Simulation summary

With HSE12s, we obtain for Sr2TiO3F2 (P4/nmm, tetragonal) an electron effective mass of 0.88 m_e. Calculations on the (001) surface of lanthanum nickel silicide La2Ni3Si2 (C2/m, monoclinic) (5.9 Å thick film) with r2SCAN+rVV10 yield a work function of 3.71 eV. With DFT-r2SCAN, we obtain for a neutral Vac_Ta center in tantalum nickel silicide TaNiSi (P-62m, hexagonal) (simulation box of 27 atoms) a density of states within about 0.4 eV of the Fermi level of 0.542 states/eV per atom. Calculations on TlCdSbBr6 (P312) with DFT-PBEsol yield a calculated widest gap near the Fermi level of 2.435 eV and a calculated gap between filled and empty levels of 2.435 eV. Calculations on RbInS2 (R-3m) with AK13 (remark: doubtful) yield a hole mass (harmonic mean over directions) of 1.041 m_e. Calculations on intermetallic Ti2Cr (I4/mmm, tetragonal) with DFT-HSE06 (remark: doubtful: it includes the strain energy of another functional's geometry) yield a formation energy of 0.41 eV/atom. Calculations on L21 MgNi2Sb with DFT-r2SCAN yield a density of states within about 0.2 eV of the Fermi level of 0.404 states/eV per atom and a mean Fermi velocity of 6.566 10⁵ m/s. With N12, we obtain for a Cd_Ag center (4-fold site) in barium palladium silver antimonide Ba2PdAg3Sb4 (P-4m2, tetragonal) (1 out of 12) (remark: doubtful: it includes the strain energy of another functional's geometry) a substitution energy of -0.02 eV. Calculations on the (110) surface of intermetallic NbMo3 (Fm-3m, cubic) (4.5 Å thick film) with r2SCAN+D3(BJ)-ATM yield a surface energy of 3.12 J/m2. Calculations on the (110) surface of zinc oxide ZnO2 (Pa-3, cubic) (3.4 Å thick film) with DFT-PBEsol yield an electron affinity of 4.51 eV. With DFT-r2SCAN, we obtain for a neutral Ga vacancy in Zn3GaAlN4 (Cc) (36-atom cell, from the pure elements) a formation energy of 6.31 eV. With DFT (LDA), we obtain for a neutral Na_i center in rubidium sodium platinum fluoride RbNaPtF6 (P312, trigonal) (simulation box of 27 atoms) a net spin moment of the cell of 1 μB and a largest spin moment on one atom of 0.206 μB. Calculations on Ti2Ni3PdSi2Ge2 (C2, monoclinic) with PET-OMat-S (machine-learned potential) yield a formation energy of -0.48 eV/atom. With DFT-r2SCAN, we obtain for an Ir_Al center in gahnite (ZnAl2O4) (1 out of 8) a substitution energy of 7.01 eV. Calculations on intermetallic Fe2Ir3Zn (P4/mmm, tetragonal) with DFT-HSE06 yield a magnetic moment of 1.44 μB/atom. With r2SCAN-L, we obtain for intermetallic SrAl (R-3m, rhombohedral) a calculated band gap of 0.00 eV. Calculations on a neutral V-on-Ru antisite in VRuIr6 (P4/mmm) (32-atom cell) with r2SCAN+SOC yield a density of states within about 0.4 eV of the Fermi level of 0.858 states/eV per atom. Calculations on an Au_Pd center in intermetallic Fe2RhPd (P4/mmm, tetragonal) (1 out of 8) with DFT-r2SCAN yield a density of states within about 0.4 eV of the Fermi level of 0.567 states/eV per atom, a net spin moment of the cell of 0.000 μB and a largest spin moment on one atom of 3.237 μB. With DFT-PBEsol, we obtain for a neutral Vac_Co center (14-fold site) in platinum cobalt germanide PtCoGe (P3m1, trigonal) (simulation box of 36 atoms) (remark: doubtful) a mean outward shift of the defect site's first shell of neighbours of -0.019 Å and a largest shift of a host atom of 0.115 Å. With N12, we obtain for a (001) thin film of intermetallic MoRu6 (approx. thickness: 12 Å, orientation: {210} (parent cubic basis), substitution: Ni for outermost Ru) a density of states within about 0.2 eV of the Fermi level of 1.118 states/eV per atom. Calculations on Ca substituting for K in KNbO3 (Amm2) (1 in 6) with r2SCAN-L (remark: doubtful: it includes the strain energy of another functional's geometry) yield a substitution energy of -1.78 eV. Calculations on the (001) surface of alpha-TeVO4 (P21/c) (6.0 Å film) with optPBE-vdW (remark: doubtful: it includes the strain energy of another functional's geometry) yield a surface energy of 0.58 J/m2. With SevenNet-l3i5+D3(BJ) (machine-learned potential), we obtain for the (100) surface of MgZnO2 (P-4m2) (8.1 Å film) a surface energy of 1.41 J/m2. Calculations on the (100) surface of HfNb4N5 (I4/m) (3.5 Å film) with DFT-r2SCAN yield a density of states within about 0.2 eV of the Fermi level of 0.317 states/eV per atom. Calculations on a neutral Vac_O center (site 6 of 8) in niobium titanium oxide NbTi3O8 (Cm, monoclinic) (relative to the pure elements, supercell of 36 atoms) with MACE-MPA-0 (machine-learned potential) yield a formation energy of 5.26 eV. With PBEsol+DMFT, we obtain for Ti4V3C3N4 (R3m, rhombohedral) a largest lasting moment of a d shell in the paramagnet of 0.613 μB and a largest instantaneous moment of a d shell of 1.854 μB. Calculations on the (100) surface of strontium indium nitride SrInN (P4/nmm, tetragonal) (5.8 Å thick film) with PET-MAD-S 1.6 (machine-learned potential) yield a surface energy of 0.99 J/m2. Calculations on the (10-10) surface of intermetallic BaRh2Sn (P6_3/mmc, hexagonal) (3.9 Å thick film) with DFT-r2SCAN yield a mean distance to the nearest neighbour of 2.676 Å, a distance between the film's outermost nuclei of 3.841 Å and a shortest distance between two atoms of 2.663 Å. Calculations on a neutral Vac_Ga center (site 1 of 2) in gallium aluminum nitride Ga2Al3N5 (R3m, rhombohedral) (simulation box of 40 atoms) with r2SCAN+D3(BJ)-ATM yield a net spin moment of the cell of 3 μB and a largest spin moment on one atom of 0.617 μB. With rev-vdW-DF2, we obtain for Ta4GeSi (P4/mcc, tetragonal) (remark: doubtful: it includes the strain energy of another functional's geometry) a formation energy of -0.37 eV/atom. With r2SCAN+rVV10, we obtain for intermetallic NbNi2Sn (Fm-3m, cubic) a density of states within about 0.4 eV of the Fermi level of 0.609 states/eV per atom. Calculations on intermetallic YSn (P2_1/m, monoclinic) with r2SCAN+SOC yield a density of states within about 0.4 eV of the Fermi level of 0.515 states/eV per atom.